Calculated properties

(101) surface of α-cristobalite SiO₂ with a single-silanol density of 4.9 nm⁻², etch step (*O)3SiBr + HCl(g) → (*O)2SiBrCl + *OH (HCl breaking the Si-O back bond), 1.63 nm² slab model by transition-state theory on HSE06-D3(BJ)//r²SCAN+rVV10 with a CCSD(T) cluster correction (remark: r2SCAN+rVV10 missed its lab check on barriers) -> log10 of the rate constant of crossing the barrier in s⁻¹ (from the adsorbed state, 25 °C) -23.4, log10 of the rate constant of crossing the barrier in s⁻¹ (from the adsorbed state, 250 °C) -8.2, log10 of the rate constant of crossing the barrier in s⁻¹ (from the adsorbed state, 600 °C) -0.2